Computed values

Compound & Theory & Remark & n-type Schottky barrier height [eV] & p-type Schottky barrier height [eV] \\
\hline
Cmc2$_{1}$ disilicon dinitride oxide (100) contacted by Fd$\bar{3}$m SrPd$_{2}$(111) & r²SCAN+rVV10 with HSE06 band edges & this method failed a lab check: a barrier's change between two metals on one substrate & 3.89 & 2.76 \\